Calculated properties

InGaZnO<sub>4</sub> (amorphous, low density, 5.24 g/cm³), O atom (bonded to 2 In and 1 Ga; 3.20 Å from the defect) at an O vacancy (charge +2; the missing O was bonded to 1 Ga and 2 Zn; nearest metals Zn at 1.9 Å, Zn at 2.0 Å, Ga at 2.2 Å, Zn at 3.3 Å and Ga at 3.5 Å)
functional: HSE06 on r2SCAN geometries
remark: such values missed their lab check; a learned potential made the glass
¹⁷O quadrupolar coupling constant C_Q: 5.52 MHz